Task: estimate the r2SCAN result for a Ga atom (neighbours O at 1.82, 1.84, 1.85 and 1.90 Å; nearest metal Ga at 3.01 Å; 3.55 Å from the defect) at interstitial H (charge +1; as a hydroxyl; nearest metals Ga at 2.4 Å, In at 2.6 Å, Ga at 2.8 Å, Ga at 2.9 Å and Zn at 3.0 Å) in InGaZnO4 in the amorphous phase (remark: such values missed their lab check; a learned potential made the glass; includes a lasting rearrangement of the glass).
Answer: quadrupole coupling C_Q of ⁷¹Ga 25.2 MHz and field-gradient asymmetry η 0.31